DFT results

GeHfO8Ti2 (space group Pmm2) by PBE+D3(BJ) -> maximum first-shell bond length around hafnium 2.028 Å
Li2BiNbO6 (space group R-3), at 8 GPa by DFT (PBE) -> unit cell dimension a 5.160 Å, lattice constant c 14.19 Å, density 6.268 g/cc, average nearest-neighbor distance ⟨dNN⟩ 1.928 Å, shortest Nb–neighbor distance in the first coordination shell 1.977 Å, maximum first-shell bond length around niobium 1.977 Å
ordered Ge0.5Si0.5O2 (space group Cmmm), uniaxial [100] strain of +3% by DFT (PBEsol) -> conduction-band effective mass 0.32 m_0
Cu2O4SiZn (space group P-3m1) by rigid-ion Morse (force field) (remark: without LO-TO splitting) -> highest optical phonon frequency at Γ 1098 cm^-1